Calculated properties

Formula & Space group & Functional & Formation enthalpy [eV/atom] \\
\hline
Tl2Ni2O7 & Imma & r2SCAN+U & -0.7 \\
BF3 & P63/m & HSE06+D3 & -2.9 \\
CsMgF3 & P63/mmc & hybrid DFT (HSE06) & -3.3 \\
KYO2 & R-3m & DFT (PBEsol) & -2.8 \\